Calculated properties

Q: What does r²SCAN+rVV10//rev-vdW-DF2 give for I atom transfer from adsorbed SiI<sub>3</sub>OH to the Si-terminated Mo<sub>3</sub>Si(110) surface, leaving SiI<sub>2</sub>OH* (remark: the same calculation in rev-vdW-DF2 missed its lab check; the barrier may be too low, as DFT didn't follow the whole path)?
A: The barrier height from the adsorbed reactant to the transition state is 0.38 eV and the energy of the activated complex relative to the reactant in the gas phase is -1.90 eV.

Q: What does rev-vdW-DF2 give for the fragmentation of surface-bound SiH<sub>3</sub>N(C(CH<sub>3</sub>)(NCH<sub>3</sub>))(CH<sub>3</sub>) into SiH<sub>3</sub> and N,N'-dimethylacetamidinate (Me-amd) adsorbates on MnP-type RhSi(011) with silicon termination (lattice constants b < a < c) (Me-amd: N,N'-dimethylacetamidinate) (remark: this method missed its lab check; a lower path, on which other bonds change too, may exist; it probably has a faster way to split; only an estimate, as no saddle converged)?
A: The barrier height from the adsorbed reactant to the transition state is 0.58 eV and the energy of the activated complex relative to the reactant in the gas phase is -1.09 eV.

Task: estimate the RPBE//rev-vdW-DF2 result for H atom transfer from adsorbed CHC to the Si-terminated TaSi<sub>2</sub>(10-12) surface, leaving C2*.
Answer: barrier height from the adsorbed reactant to the transition state 1.79 eV

Q: What does rev-vdW-DF2 give for the reaction N(CH<sub>3</sub>)<sub>2</sub>(a) → CH<sub>3</sub>NCH<sub>2</sub>(a) + H(a) on PtSi(011), Si termination, b < a < c axis convention (remark: this method missed its lab check)?
A: The barrier height from the adsorbed reactant to the transition state is 0.76 eV.

Q: What does optB88-vdW//rev-vdW-DF2 give for the dissociation of adsorbed CH<sub>3</sub>CHCH into adsorbed CH<sub>3</sub>CCH and H on Mo/N-terminated β-Mo<sub>2</sub>N(001) (remark: the same calculation in rev-vdW-DF2 missed its lab check)?
A: The barrier height from the adsorbed reactant to the transition state is 0.33 eV.

Q: What does RPBE//rev-vdW-DF2 give for the loss of bromine from Al(N(CH<sub>3</sub>)<sub>2</sub>)2Br* to form Al(N(CH<sub>3</sub>)<sub>2</sub>)2* and Br* on aluminum-terminated Al<sub>3</sub>Ti(110)?
A: The barrier height from the adsorbed reactant to the transition state is 0.28 eV and the energy of the activated complex relative to the reactant in the gas phase is -1.04 eV.

Task: estimate the optB88-vdW//rev-vdW-DF2 result for H atom transfer from adsorbed CH<sub>3</sub>CH<sub>2</sub>CH to the Si-terminated NiSi<sub>2</sub>(111) surface, leaving CH<sub>3</sub>CH<sub>2</sub>C* (remark: the same calculation in rev-vdW-DF2 missed its lab check).
Answer: barrier height from the adsorbed reactant to the transition state 1.54 eV

Q: What does r²SCAN+rVV10//rev-vdW-DF2 give for the reaction CH3CH2CH* → CH3CH2C* + H* on Si-terminated C49-TiSi2(021) (axes a < c < b) (remark: the same calculation in rev-vdW-DF2 missed its lab check)?
A: The barrier height from the adsorbed reactant to the transition state is 0.73 eV.